Calculated properties

When τ-MnAl (P4/mmm) is calculated with DFT-HSE06 (remark: doubtful), the cell volume per atom is 15.2 A^3/atom.
We ran DFT-PBEsol on SnB2TiS6 (R-3) ((0001) plane strained biaxially by +1%) and found that its cell volume per atom is 19.6 A^3/atom.
When AuSnIn2 (Pm) is calculated with DFT-HSE06 (remark: doubtful: it relaxed to a cell whose proportions differ from the given one's by over 8%), the cell volume per atom is 25.0 A^3/atom.
When AgZrZnSn (Pmmm) is calculated with DFT-r2SCAN, the cell volume per atom is 19.1 A^3/atom.